First-principles data

Calculations on adsorbed CF3 on Cu(111) with rev-vdW-DF2 yield a shortest interfacial C–Cu bond, adsorbate C to surface Cu of 1.99 Å and a d_F–C of the adsorbed species of 1.38 Å.